First-principles data

Formula	Symmetry	System	Theory	Remark	Result
amorphous SiO2 film surface with an areal OH density of 4.1/nm²	-	reaction O-H* + HfCl4 → O-HfCl3* + HCl, surface cell area 1.45 nm²	HSE06-D3(BJ)//r2SCAN+rVV10	not checked against measurements; one patch of a glass that a learned potential made; the slab has a lower form	adsorbed-product state energy with respect to the isolated reactants -1.09 eV; reaction energy to the fully separated products, referenced to the separated reactants -0.66 eV; reaction energy for desorption of the gaseous product 0.43 eV
a-InGaZnO (In:Ga:Zn = 2:1:3) with one O atom replaced by F	-	for E_F at the conduction band minimum and ½F2 and ½O2 reservoirs, at the oxygen site formerly bound to zinc at 1.88 and 1.92 Å and indium at 2.04 Å	HSE06 (relaxed in HSE06)	a learned potential made the glass; not checked against measurements; one site in one model	E_f (q = +1) -1.03 eV
adsorbate-free Mo(110)	-	0.84 nm² supercell	rev-vdW-DF2//r2SCAN+rVV10	-	electronic work function 4.78 eV
SiMe2Cl2 adsorbed on hydroxylated monoclinic ZrO2(-111), with 4.5 bridging OH per nm²	-	coverage 0.75 per nm², reacted: split into SiC2H6Cl (on O) and Cl (on Zr), 1 Si-Cl bond opened	r2SCAN+rVV10	not checked against measurements; other products may be lower	reactive adsorption energy relative to the gas-phase molecule (negative = exothermic) -2.07 eV
dimerized (100) surface of Si0.5Ge0.5 with (2×1) periodicity and one hydrogen atom adsorbed on each dimer atom	-	surface Si atom (bonded to H, Si and Ge, and to C of the adsorbate; 0.1 Å above the adsorbate-free surface's top heavy atom) beside reacted AlMe3 (split into C2H6Al (on Ge) and CH3 (on Si)), at a coverage of 0.82/nm²	r2SCAN on r2SCAN+rVV10 geometries	one random arrangement of the alloy; other products may be lower	ground-state partial charge on Si from Bader analysis 1.33 e; q_Bader(Si) with the core hole (hole charge included) 0.30 e
amorphous InGaZnO4 with a low mass density of 4.75 g cm⁻³	-	In atom (with a share of the trapped electrons; neighbours O at 2.14, 2.14, 2.20 and 2.31 Å; nearest metal Ga at 2.78 Å; 1.9 Å from the defect) at an O vacancy (charge 0; the missing O was bonded to 1 In, 1 Ga and 1 Zn; nearest metals Ga at 1.5 Å, In at 1.9 Å, Zn at 2.2 Å, Ga at 3.3 Å and Ga at 3.4 Å)	HSE06 on r2SCAN geometries	such values missed their lab check, which had only other elements; a learned potential made the glass; the sign means little, as η is near 1	¹¹⁵In quadrupole coupling C_Q (eQV_zz/h) 229 MHz; quadrupolar asymmetry parameter η_Q 0.93
gas-phase reaction NbO(OtBu)3 → NbO(OH)(OtBu)2 + Me2C=CH2	-	-	CCSD(T)//PBE0-D3(BJ)	not checked against measurements	reaction enthalpy at 298 K 78.7 kJ/mol
(11-22) twin boundary of WC (WC structure)	-	-	PBEsol	not checked against measurements	grain boundary energy 3.556 J m-2
fluorosilicate glass (SiOF) with 7% F (modelled as Si36F8O68)	-	reaction Si-F + H2 → Si-H + HF of one molecule with one Si-F bond, at one 1.59 Å bond picked for a low transition state, with the attacked Si bonded to F at 1.59, O at 1.60, O at 1.60 and O at 1.62 Å, and the leaving F to 1 Si	rev-vdW-DF2 on r2SCAN+rVV10 geometries	not checked against measurements; the glass is a bond-switching model	reactant complex energy with respect to the isolated molecule and the empty glass -0.13 eV
bare ruthenium(0001)	-	reaction [C5H6O2]H* + Ru(EtCp)(dmpd) → [C5H6O2]Ru(EtCp)* + Hdmpd (Ru(EtCp)(dmpd) = (2,4-dimethylpentadienyl)(ethylcyclopentadienyl)ruthenium) at a full inhibitor layer of acetylacetone (enol) (bound by Hacac → C5H7O2* + ½ H2; 2.5 per nm²), less one molecule per cell,, 1.57 nm² surface unit cell, gas-phase pressure of 10 Pa	transition-state theory on optB88-vdW//r2SCAN+rVV10	not checked against measurements; with estimated vibrations	lg(k/s⁻¹) for the reaction starting from the adsorbed state, 250 °C -4.9
RuAl (ruthenium monoaluminide)	#221	disorder due to antisite defects, long-range order parameter S = 0.51, with 1 fully ordered and 0 fully disordered	LDA on PBEsol geometries	run without spin, though such a defect may be magnetic	density of states at the Fermi level 0.60 states/(eV atom); ΔE per atom with respect to the ideal crystal 0.261 eV atom⁻¹
surface reaction CH3CN_ads → CH3C_ads + N_ads on single-crystal Ir(111)	-	-	rev-vdW-DF2	not checked against measurements	Δ_rE for separately adsorbed species -0.92 eV
N on O's site in amorphous In-Ga-Zn oxide (In:Ga:Zn = 1:2:1)	-	charge -1, as a nitride ion, with N bonded to Ga at 1.88 Å, Ga at 1.89 Å, Zn at 2.05 Å, In at 2.11 Å	r2SCAN	a learned potential made the glass	highest harmonic LVM wavenumber of the defect in a rigid host 696 cm-1; net atomic charge of that N from Bader analysis -1.59 e
Ta(110) with 0.8 Cl per nm² on its terrace	-	etch step *TaCl3 + *Cl → TaCl4(g) (the Ta is an adatom, and takes Cl from the terrace), 1.23 nm² cell	r2SCAN+rVV10	the open-shell product is less sure	zero-point energy correction to the reaction energy, products separated -0.03 eV
rocksalt titanium(IV) carbide	-	W_Ti	PBEsol	not checked against measurements	hydrostatic strain-induced shift in formation energy at ΔV/V = -1.5% 4 meV; hydrostatic strain-induced shift in formation energy at ΔV/V = +1.5% 0 meV; change in defect formation energy at -2% biaxial strain in the (001) plane 26 meV; change in defect formation energy at +2% biaxial strain in the (001) plane 14 meV; ΔE_f at -1% strain under uniaxial stress along [100] 4 meV; ΔE_f at +1% strain under uniaxial stress along [100] 1 meV
the reaction Ir(cod)* → Ir(cyclo[CH2CH2CHCHCH2CHCHCH])* + H* on Al/Ir-terminated IrAl(110)	-	cod: 1,5-cyclooctadiene	RPBE//rev-vdW-DF2	this method puts whole depositions too far uphill	Δ_rE for separately adsorbed species 0.26 eV
the gas-phase dissociative ionization e⁻ + Mo(O)MeCl → MoOCl⁺ + CH3 + 2 e⁻	-	-	B2GP-PLYP-D3(BJ)//ωB97X-D3(BJ)	not checked against measurements	thermochemical threshold at 0 K 11.01 eV
β-trisilicon tetranitride	-	Ge_N, at the N site with 3 Si neighbors (average distance 1.73 Å), spin moment 0 μB in the +1 charge state and 1 μB in the 0 charge state	HSE06	one charge is never the lowest (negative U); such energies were too low in their lab check	vertical PL energy, conduction band electron captured by the defect at q = +1 0.94 eV; vertical optical ionization energy, electron to the conduction band, initial charge state 0 3.33 eV; vertical emission energy for radiative hole capture at charge state 0 2.43 eV; vertical photoionization energy for hole emission from charge state +1 4.83 eV
surface reaction BH2Br_ads → BH2_ads + Br_ads on single-crystal W(110)	-	-	rev-vdW-DF2	this method missed its lab check	reaction barrier measured from the adsorbed reactant 0.05 eV; saddle-point energy with respect to the gaseous reactant -3.03 eV
single Au atom on freestanding 1H-WSe2 monolayer with two adjacent Se vacancies in the top Se layer	-	-	rev-vdW-DF2 on r2SCAN+rVV10 geometries	not checked against measurements	top-to-bottom penetration barrier (E_b) from the as-landed adsorbed state 4.45 eV; out-of-plane diffusion barrier across the sheet from the bottom side, from the landing site 2.35 eV
an isolated pair of neutral Re and Bi atoms	-	lowest electronic state found, classical scattering by the repulsive part of the potential, by centre-of-mass energy	scalar-relativistic CCSD(T)	not checked against measurements	diffusion cross-section Q⁽¹⁾ at E = 100 eV 6.19 Å²; diffusion cross-section Q⁽¹⁾ at E = 300 eV 4.04 Å²
3-layer stack of α-In2Se3 (fourfold side down) in AbBcA BaAcB AbBcA stacking	-	stacking sequence read from the bottom up, capital letters denote anions	rev-vdW-DF2	not checked against measurements	unit-cell parameter frozen at the single-layer value 4.057 Å
the gas-phase dissociative ionization e⁻ + RuMeF3 → RuMeF2 + F⁺ + 2 e⁻	-	-	B2GP-PLYP-D3(BJ)//ωB97X-D3(BJ)	not checked against measurements; a ground state's spin is unsure	thermochemical threshold at 0 K 20.56 eV
gas-phase dissociation GeCl3(dmp) → GeCl3 + dmp	-	dmp: 3-dimethylaminopropyl	ωB97M-V//ωB97X-D3(BJ)	not checked against measurements	bond strength (BDE, 0 K) 3.41 eV
monoclinic HfO2	P21/c	Co on Hf's site, charge -1, spin 2, about C1 symmetry, nucleus: O with 3 Hf at 2.10 to 2.19 Å and 1 Co at 2.31 Å, 2.31 Å from the atom with the most spin	DD-PBE0 on HSE06 geometries	-	isotropic hyperfine parameter a for ¹⁷O -7.71 MHz; ¹⁷O axial hyperfine parameter b with A∥ = a + 2b -2.47 MHz; e²qQ/h for ¹⁷O -1.25 MHz; atomic spin population (Voronoi partitioning) 0.046 electrons
α-aluminum(III) oxide	-	Ag_i migration, path: the lowest for long-range travel, charge +2	PBEsol	a rival form or path lies close; the supercell may bias an open shell's anisotropy; not checked against measurements	dE_m/dε for in-plane biaxial strain, (001) plane (ε > 0 in tension) -7 meV/%; min. dE_m/dε over orientations (uniaxial stress ∥ [100], tensile ε > 0) -32 meV/%; maximum strain derivative of the migration barrier over orientations, uniaxial stress along [100] (tensile strain positive) 55 meV/%
gas-phase reaction MoO2Br2 + SiH3OH → MoO(OSiH3)(OH)Br2	-	second reactant: a molecular model of a lone silanol, in its smallest model; surface modeled: silica	transition-state theory with Eckart tunneling on PW6B95-D3(BJ)//ωB97X-D3(BJ)	not checked against measurements	log₁₀[k_∞(100 °C)/(cm³ molec⁻¹ s⁻¹)] -23.3; log₁₀[k_∞(200 °C)/(cm³ molec⁻¹ s⁻¹)] -21.7; log₁₀[k_∞(300 °C)/(cm³ molec⁻¹ s⁻¹)] -20.6; log₁₀[k_∞(400 °C)/(cm³ molec⁻¹ s⁻¹)] -19.7
regular C-C bond with added 2 F near the interface of SiO2 on the polar faces of 4H-SiC (model 4)	-	distance from interface 1 1.1 Å, within 4H-SiC, (0001) Si-face in contact with SiO2	HSE06	one site in one model; the passivant doesn't stay bonded at the defect; the defect moves or rebonds away from this site; not checked against measurements	binding energy of 2 F relative to free atoms (positive = bound), in charge state -1 before and after 6.98 eV
Co (single atom) / free-standing 1L h-BN with tetravacancy (1 B + 3 adjacent atoms missing)	-	-	HSE06+rVV10 on r2SCAN+rVV10 geometries	the same calculation in r2SCAN+rVV10 missed its lab check	E_ads at the most favorable site, referenced to the isolated atom, positive for binding 2.24 eV; energy of the most strongly bound site measured from the adatom state on the pristine sheet -1.98 eV
S at the Σ5 (310)[001] symmetric tilt grain boundary in fcc Cu	-	one solute atom per 0.81 nm²	PBEsol	only its sign in r2SCAN was checked against measurements	change in Griffith work of interfacial separation per solute atom (Rice-Wang, negative if embrittling), solute kept at the site where cleavage finds it -1.51 eV
amorphous In-Ga-Zn oxide (In:Ga:Zn = 1:3:2)	-	O atom (bonded to 2 Ga and 1 Zn; to 2 Ga and 2 Zn without the defect; 3.20 Å from the defect) at an O vacancy holding one H (charge -1; as H on metal; the missing O was bonded to 1 Ga and 3 Zn; nearest metals Ga at 1.6 Å, Zn at 1.6 Å, Ga at 2.0 Å, Ga at 3.2 Å and Ga at 3.3 Å)	r2SCAN	not checked against measurements; a learned potential made the glass; it may ionize in a larger cell; metals trap two of the electrons, and in HSE06 such forms are almost never as stable as charge +1; without the cell's charged background, about 0.2 eV higher per unit of positive charge; with the core hole its sign may differ	initial-state oxygen 1s core-electron binding energy minus its mean value in the film without defects 0.10 eV; initial-state oxygen 1s core-electron binding energy minus that of the same atom without the defect 0.05 eV
Hdmap adsorbed on Si-terminated NiSi2(111)	-	Hdmap: 1-dimethylamino-2-propanol	detailed balance with unit sticking on r2SCAN+rVV10//rev-vdW-DF2	the same calculation in rev-vdW-DF2 missed its lab check on binding energies	log10(k_des/s⁻¹) at 200 °C 5.8; log10(k_des/s⁻¹) at 300 °C 7.8; log10(k_des/s⁻¹) at 400 °C 9.2